Computed values

H-capped Si(111) with H bonded 1:1 to the top-layer Si atoms, surface Si atom (bonded to H and 3 Si; 0.9 Å below the adsorbate-free surface's top heavy atom) beside intact adsorbed RuO4, adsorption density 0.87 nm⁻²
functional: HSE06 ΔSCF on r2SCAN+rVV10 geometries
remark: its lab check passed, but had no case like this; at best metastable, as a reacted form is lower; a bond of the surface opens
BE(Si 2p3/2) relative to E_vac of the surface prior to adsorption (single-line experimental calibration): 104.26 eV
ΔBE(Si 2p3/2) vs. the substrate peak: 0.20 eV